Calculated properties

crystal	symmetry	system	functional	Bader charge of Ge (one atom 4.3 Å from the defect's centre) [e]	Bader charge of Ge (one atom 4.4 Å from the defect's centre) [e]
rutile GeO<sub>2</sub>	P4<sub>2</sub>/mnm, #136	substitutional silicon impurity at the germanium site neighboring a substitutional arsenic impurity at the germanium site, in the q = -1 charge state	r2SCAN meta-GGA	2.57	2.59